DFT results

We ran hybrid DFT (HSE06) on K2ThF6 in Immm and found that its computed direct band gap is 9.05 eV, its computed electronic band gap Eg with SOC included is 8.84 eV and its computed minimum vertical band gap in the presence of SOC is 8.90 eV.

We ran hybrid DFT (HSE06) on Fe3Sb2O4Br4 in Cmce and found that its computed direct band gap is 2.79 eV and its computed electronic band gap Eg with SOC included is 2.75 eV.

When LiSrTeBr in R-3m is calculated with hybrid DFT (HSE06), the computed direct band gap is 3.97 eV, the computed electronic band gap Eg with SOC included is 3.38 eV and the computed minimum vertical band gap in the presence of SOC is 3.70 eV.

We ran r2SCAN+rVV10 on C11H23FeN2SSi2 in P-1 and found that its computed direct band gap is 1.97 eV.

We ran r2SCAN+rVV10 on C6H14N8O4 in P2_1/c and found that its computed direct band gap is 3.09 eV.

When Ba3H2As4O14 in C2/c is calculated with hybrid DFT (HSE06), the computed direct band gap is 5.65 eV and the computed electronic band gap Eg with SOC included is 5.65 eV.

We ran hybrid DFT (HSE06) on BiPtInO6 in P42nm and found that its computed direct band gap is 1.03 eV, its computed electronic band gap Eg with SOC included is 1.12 eV and its computed minimum vertical band gap in the presence of SOC is 1.16 eV.

When orthorhombic ZnSnN2 in Pna2_1 is calculated with hybrid DFT (HSE06), the computed direct band gap is 1.34 eV, the computed electronic band gap Eg with SOC included is 1.34 eV and the computed minimum vertical band gap in the presence of SOC is 1.34 eV.

We ran r2SCAN+U on K2PuCl4F2 in P-1 and found that its computed direct band gap is 1.68 eV and its computed electronic band gap Eg with SOC included is 1.69 eV.

When TlPuH2Cl8 in P-1 is calculated with hybrid DFT (HSE06), the computed direct band gap is 1.77 eV.

When CaZnGe2N4 in I-4 is calculated with hybrid DFT (HSE06), the computed direct band gap is 3.08 eV and the computed electronic band gap Eg with SOC included is 3.09 eV.

We ran hybrid DFT (HSE06) on KSi2O3N in P6322 and found that its computed direct band gap is 5.67 eV and its computed electronic band gap Eg with SOC included is 5.58 eV.

We ran hybrid DFT (HSE06) on C11H18N2O2 in P-1 and found that its computed direct band gap is 5.92 eV and its computed electronic band gap Eg with SOC included is 5.90 eV.

When Y6NiBr10 in P-1 is calculated with hybrid DFT (HSE06), the computed direct band gap is 0.96 eV and the computed electronic band gap Eg with SOC included is 0.85 eV.

When LiNiPt2O6 in C2/m is calculated with hybrid DFT (HSE06), the computed direct band gap is 2.22 eV and the computed electronic band gap Eg with SOC included is 1.96 eV.

We ran hybrid DFT (HSE06) on MgNiCo3O8 in R-3m and found that its computed direct band gap is 2.45 eV.

We ran hybrid DFT (HSE06) on K3PaU2O9 in P-3m1 and found that its computed direct band gap is 3.92 eV.

When Sr2NiF8 in C2/m is calculated with r2SCAN+U, the computed direct band gap is 1.60 eV.

We ran hybrid DFT (HSE06) on In2GeS in I-42d and found that its computed direct band gap is 0.69 eV and its computed electronic band gap Eg with SOC included is 0.67 eV.

When KCuPO4 in P2_1 is calculated with hybrid DFT (HSE06), the computed direct band gap is 3.88 eV.

When RbAgMgS2 in Cmme is calculated with hybrid DFT (HSE06), the computed direct band gap is 3.20 eV and the computed electronic band gap Eg with SOC included is 3.18 eV.

We ran hybrid DFT (HSE06) on Ba2CrO4 in P2_1/c and found that its computed direct band gap is 3.50 eV.

We ran hybrid DFT (HSE06) on Cs3Mg2CdCl9 in P-3m1 and found that its computed direct band gap is 4.79 eV and its computed electronic band gap Eg with SOC included is 4.60 eV.

We ran r2SCAN+rVV10 on C16H14S2 in P-1 and found that its computed direct band gap is 3.25 eV.